DFT results

formula & space group & case & functional & result \\
\hline
ordered Sc0.6Al0.4N & R-3m & uniaxial strain ε = +1.5% along [11-20] & DFT-PBE & calculated minimum direct band gap 1.533 eV \\
Ga3As2Sb & P3m1 & - & PET-OMAD-S (machine-learned potential) & incompressibility 56 GPa \\